DFT results

Within r2SCAN, a neutral S-on-Se antisite in NaSeAsS [Cc] (32-atom cell) is found to have a calculated largest energy gap near the Fermi level of 1.256 eV and a calculated E_LUMO − E_HOMO of 1.256 eV.

WPd6Zn [P4/mmm] was studied in r2SCAN, where its near-Fermi-level density of states (DOS, window half-width ≈ 0.4 eV) equals 0.420 states/eV per atom.